Calculated properties

| Formula | Symmetry | Case | Functional | Remark | Result |
|---|---|---|---|---|---|
| F_O in amorphous In-Ga-Zn-O (In:Ga:Zn = 1:3:2) | - | fourfold O site in the pristine host with Ga at 1.89 Å and Zn at 1.99, 1.99 and 2.00 Å, E_F = E_C, ½F2 and ½O2 as references | r²SCAN | a learned potential made the glass; not checked against measurements; one site in one model; the ion has left its site, so it's more like an interstitial near a neutral vacancy; includes a lasting rearrangement of the glass | formation energy (charge -1) 0.88 eV |
| β-Si3N4(10-10) with NH2 and NH coverages of 4.5 and 4.5 nm⁻² | - | band of the wag of NH2 bonded to Si (mixed with the motion of the slab's own bonds; Si-N stretch of NH2 bonded to Si; 6 modes per cell), computational cell 1.3 nm² in area | GGA-PBEsol | not checked against measurements; less sure, as it couples to atoms that were held | infrared intensity (per cell, field normal to the surface) 190 km/mol |
| Ca-Ti co-doped h-BN-like GaN (16.7% Ca, 16.7% Ti of cation sites), constrained to be planar | - | cell and ions relaxed to zero stress, single Ga32Ca8Ti8N48 SQS cell | DFT-LDA | not checked against measurements | energy relative to the wurtzite phase 246.1 meV per formula unit |
| second transition state in the aqueous cleavage of the Ge-O bond of GeF3-OSiH3 (a cluster model of SiGe's oxide) by HF2⁻ | - | 3 further explicit waters, etchant at 1 mol/L, associative path; at this point: Ge-F forms and H transfer | B3LYP-D4/C-PCM | - | Ge-O distance (bond to the leaving group) 1.768 Å; magnitude of the imaginary frequency 58 cm-1; Ge-F distance (forming bond) 3.084 Å; angle between the forming bond and the bond to the leaving group 174 degrees |
| gaseous RuI | - | name: ruthenium monoiodide | CCSD(T)//ωB97X-D3(BJ) | not checked against measurements; not a one-electron transition, so may not be a spectrum's first strong band; probably a little low, as the bonds to iodine come out too short | anion vertical detachment energy 1.74 eV |
| gaseous SO2 | - | name: sulfur dioxide | ωB97M-V//ωB97X-D3(BJ) | not checked against measurements | adiabatic ionization energy 12.37 eV; vertical electron affinity 0.79 eV; anion vertical detachment energy 1.49 eV |
| monoclinic β polymorph of Ga2O3 (C2/m) with Ga-site Ta doping (site fraction 4.17%, dopant density 1.6×10²¹/cm³) | - | neutral dopants periodically arranged on sites with 6-fold oxygen coordination, undoped lattice constants from r2SCAN, SOC omitted | TASK on r²SCAN geometries | not checked against measurements; dopant states pin the Fermi level, so the carrier count is an estimate | mean energy of the minority-spin Ta d level in the conduction band (above the valence band edge) 6.61 eV; bottom of the minority-spin Ta d level in the conduction band (above the valence band edge) 6.32 eV; top of the minority-spin Ta d level in the conduction band (above the valence band edge) 6.99 eV; filling of the minority-spin Ta d level in the conduction band 0.0 %; share on Ta of the minority-spin Ta d level in the conduction band 62 % |
| elemental iodine | Immm | structure optimized with r2SCAN, axes chosen so that c > b > a | GGA-PBEsol | without dispersion, so weakly bound layers or chains may lie too far apart; the lattice has imaginary phonons at 295 K in one or more functionals | ballistic conductance per area (across the (111) plane) 0.619 ×10¹⁵ S/m² |
| bixbyite diindium trioxide | - | H in an interstitial position next to Zn replacing In (H_i–Zn_In), charge 0, C1 symmetry, local vibrational mode: the 3rd highest of 3, a bend or wag of H across its bond to O | PBEsol at r²SCAN's lattice | - | harmonic wavenumber 1001 cm-1 |
| Ru(0001) with adsorbed Ru(OH) | - | - | RPBE//rev-vdW-DF2 | the same calculation in rev-vdW-DF2 missed its lab check | formation energy (against Ru(s), H2O(g) and H2(g)) 0.60 eV |
| reaction SiF2I2* → SiF2I* + I* on Ru/Si-terminated CsCl-type RuSi(110) | - | - | RPBE//rev-vdW-DF2 | an adsorbed state has a lower form, perhaps behind a barrier; it probably has a faster way to split; the reactant is unbound in this method, so this means little | activation barrier from the adsorbed reactant 0.25 eV |
| monoclinic hafnium(IV) oxide | - | O self-interstitial next to an O self-interstitial (O_i–O_i), charge -1, spin 1/2, about C1 symmetry, nucleus: O with 3 Hf at 2.04 to 2.11 Å, 2.52 Å from the atom with the most spin | DD-PBE0 on HSE06 geometries | this charge is never the stable one | isotropic ¹⁷O hyperfine coupling a -8.63 MHz; axial ¹⁷O hyperfine coupling b (A∥ = a + 2b) -5.25 MHz; quadrupole coupling eQVzz/h of ¹⁷O 1.17 MHz; net spin on the atom (in its Voronoi cell) 0.029 electrons |
| Si-O bond breaking by the HF/H3O⁺ pair in the water-solvated Si(CH3)(OH)2-OSi(OH)3 cluster model of a low-dielectric-constant organosilicate | - | 3 additional explicit water molecules, 1 M preassociated etchant, associative pathway | ωB97M-V/SMD//B3LYP-D4 | this method missed its lab check | Gibbs energy barrier at 25 °C (largest rise from the reactants or any minimum reached first) 53.9 kJ/mol; log10 of the Eyring rate per bond in s⁻¹ (25 °C, 1 mol/L of preassociated etchant) 3.3 |
| gas-phase dissociation GaMe2(dmp) → GaMe(dmp) + CH3 | - | dmp: 3-dimethylaminopropyl | B2GP-PLYP-D3(BJ)//ωB97X-D3(BJ) | not checked against measurements | bond dissociation energy at 0 K 3.29 eV |
| gallium monoarsenide | - | P replacing Ga (P_Ga) | r²SCAN with HSE06 band edges | spin-orbit coupling matters here, and is left out | transition level above valence band (+2/+1) 0.54 eV; transition level below conduction band (+2/+1) 0.81 eV; transition level above valence band (+1/0) 0.91 eV; transition level below conduction band (+1/0) 0.45 eV |
| gas-phase electron-impact dissociative ionization e + BF(OH2) → B(OH2)⁺ + F + 2e | - | - | CCSD(T)//ωB97X-D3(BJ) | not checked against measurements; the neutral has a lower form | thermochemical threshold energy at 0 K 13.81 eV |
| gas-phase reaction NiCl2(SMe2) → NiCl2 + Me2S | - | - | CCSD(T)//PBE0-D3(BJ) | the program warned about an electronic state | bond dissociation enthalpy at 298 K 121.5 kJ/mol |
| Ta4AlC3 MAX phase | - | r2SCAN lattice parameters and atomic positions | LAK | - | mean Fermi velocity 4.48 ×10⁵ m/s |
| am-SiO2 with a surface OH concentration of 4.1 per nm² | - | N atom (in a molecule with no bond to the surface; bonded to 2 C and Si; accepting an H bond from O; one of 2 alike) of intact adsorbed SiMe2(NMe2)2, coverage 0.69 × 10¹⁴ cm⁻² | r²SCAN ΔSCF on r²SCAN+rVV10 geometries | not checked against measurements; one small patch, and a learned potential made the glass; the surface is metastable, as it has a lower form | core-level N 1s binding-energy shift (relative to N bonded to 2 C and Si in gaseous SiMe2(NMe2)2) 1.02 eV; initial-state part of the N 1s shift (relative to N bonded to 2 C and Si in gaseous SiMe2(NMe2)2) 1.68 eV; final-state (screening) part of the N 1s shift (relative to N bonded to 2 C and Si in gaseous SiMe2(NMe2)2) -0.66 eV |
| Ti2AlC | P63/mmc | B at a vacancy trap on the Ti sublattice, B coordination: 3 C, incl. E_f(V_Ti) vs. elemental Ti, B source: B2H6, H2 released | RPBE on rescaled r²SCAN geometries | not checked against measurements | solution energy (without zero-point energy) 3.87 eV; solution energy (with zero-point energy from r2SCAN) 3.55 eV |
| nickel monoaluminide | Pm-3m | isolated 1.29 nm thick (100) slab, 9 atomic layers thick, Al-terminated top and bottom, current in the [011] direction at 300 K | r²SCAN | not checked against measurements | ballistic conductance per width 15.7 G₀/nm; ballistic conductance per cross-sectional area 0.946 ×10¹⁵ S/m²; ratio to the bulk's ballistic conductance per area 0.920; ratio to the bulk's conductivity (at the same constant relaxation time) 0.956 |
| copper | Fm-3m | O in an interstitial position (O_i) | RPBE | not checked against measurements | formation energy relative to that of O's most stable site 0.00 eV |
| gas-phase abstraction Ru(PhEt)(chd) + H → Ru(cyclo[C(CHCH3)CHCHCHCHCH])(chd) + H2 | - | PhEt: ethylbenzene, chd: 1,3-cyclohexadiene | PBE0-D3(BJ)//ωB97X-D3(BJ) | the same calculation in ωB97M-V missed its lab check on activation energies | activation enthalpy at 298 K (from separated reactants, doublet path) 10.8 kJ/mol |
| amorphous In-Ga mixed oxide with a molar In-to-Ga ratio of 1:1 | - | In atom (with a share of the trapped electrons; neighbours O at 2.11, 2.16, 2.24, 2.25 and 2.28 Å; nearest metal In at 2.91 Å; 2.39 Å from the defect) at an O vacancy holding one H (charge -1; as H on metal; the missing O was bonded to 3 In and 1 Ga; nearest metals In at 2.0 Å, Ga at 2.1 Å, In at 2.2 Å, In at 2.4 Å and Ga at 3.2 Å) | LAK ΔSCF on r²SCAN geometries | not checked against measurements; a learned potential made the glass; it may ionize in a larger cell; metals trap two of the electrons, and in HSE06 such forms are almost never as stable as charge +1; without the cell's charged background, about 0.2 eV higher per unit of positive charge | core-level In 3d binding-energy shift (relative to its element's mean in the defect-free film) -0.60 eV |
| XeF2(ads) on clean Ti(0001) | - | coverage 0.84 per nm², reacted: split into Xe (unbound) and 2 × F (on Ti), 2 Xe-F bonds opened | vdW-DF2 | - | shortest bond from adsorbate F to surface Ti 2.12 Å |
| amorphous TiO2 film surface with an areal OH density of 4.1/nm² | - | reaction Ru(tmm)(CO)3 → Ru(tmm)(CO)2* + CO (Ru(tmm)(CO)3 = tricarbonyl(trimethylenemethane)ruthenium) at a full inhibitor layer of butanethiol (bound by BuSH + OH* → C4H9S* + H2O; 2.7 per nm²), less one molecule per cell,, 1.46 nm² of surface per supercell | optB88-vdW//r²SCAN+rVV10 | not checked against measurements; one patch of a glass that a learned potential made | reaction energy (from the separated reactants to the adsorbed products) 0.58 eV; reaction energy (from the separated reactants to the separated products) 0.76 eV |
| reaction SiH2(OH)-SiH2OH + HF (Si-Si cleavage, aqueous, Si cluster model) | - | 3 extra explicit H2O, [etchant] = 1 M, associative pathway | ωB97M-V/C-PCM//B3LYP-D4 | this method missed its lab check | Gibbs energy of the reactant complex relative to the separated reactants (25 °C) 24.0 kJ/mol; Gibbs energy of the first transition state relative to the separated reactants (Si-F forms, 25 °C) 59.4 kJ/mol; Gibbs energy of the first intermediate relative to the separated reactants (adduct, 25 °C) 53.6 kJ/mol; Gibbs energy of the second transition state relative to the separated reactants (Si-Si breaks, 25 °C) 62.5 kJ/mol; Gibbs energy of the second intermediate relative to the separated reactants (with the bond broken and a new group on the center, 25 °C) 47.5 kJ/mol; Gibbs energy of the third transition state relative to the separated reactants (4 H transfers, 25 °C) 64.0 kJ/mol |
| an isolated pair of neutral Sr and Zr atoms | - | lowest electronic state found, positive if the Zr end is positive | scalar-relativistic r²SCAN | - | dipole moment (0.3 Å apart) -0.39 D; dipole moment (0.35 Å apart) -0.97 D; dipole moment (0.4 Å apart) -1.04 D; dipole moment (0.45 Å apart) 0.64 D; dipole moment (0.5 Å apart) -0.36 D; dipole moment (0.6 Å apart) -0.84 D |
| V single atom on pristine 1H-phase WSe2 monolayer, free-standing | - | - | rev-vdW-DF2 on r²SCAN+rVV10 geometries | the same calculation in r2SCAN+rVV10 missed its lab check; a lower state that displaces an atom of the sheet isn't counted | binding energy (at its deepest site, against the free atom, positive if bound) 2.09 eV |
| bare Rh(111) surface | - | surface Rh atom (bonded to 9 Rh, and to C of the adsorbate; 0.1 Å above the adsorbate-free surface's top heavy atom; one of 4 alike) beside the adsorbed product of the step CoCp(CO)2 → Co(C5H5)(CO)* + CO*, coverage 1.01 × 10¹⁴ cm⁻² | RPBE ΔSCF on r²SCAN+rVV10 geometries | its lab check passed, but had no case like this; the product may have lower forms | core-level Rh 3d5/2 binding energy (from the Fermi level, calibrated to one measured line) 306.91 eV; core-level Rh 3d5/2 binding-energy shift (relative to the substrate's own line) -0.31 eV |
| an isolated pair of neutral Se and Mo atoms | - | lowest electronic state found, relative to the separate atoms | scalar-relativistic CCSD(T) | not checked against measurements | interaction energy (1.8 Å apart) 0.985 eV; interaction energy (2 Å apart) -2.079 eV; interaction energy (2.2 Å apart) -2.996 eV |
| dissociative electron attachment to gas-phase SiH2Cl yielding Cl⁻ and SiH2 | - | - | ωB97M-V//ωB97X-D3(BJ) | not checked against measurements | thermochemical threshold energy at 0 K 0.02 eV |